Computed values

monoclinic Hf2Lu2O7 (space group C2/m, no. 12) by DFT (r2SCAN) -> bulk modulus K 119 GPa
Hg2GeTe4 (space group Pc) by r²SCAN+rVV10 -> bulk modulus K 32 GPa